compound & case & method & remark & ΔE(upright or heaped − flat-lying) [eV] \\
\hline
a 2-atom Ru cluster on α-cristobalite SiO2(101) with 2.4 OSiMe3 and 2.4 OH per nm² & unreacted with the surface & DFT-PBEsol & the same calculation in r2SCAN+rVV10 missed its lab check; may include a change of the surface itself; an atom lies within the surface; rests on an intact structure that is metastable against reacting with the surface; the flat form isn't level & 0.39 \\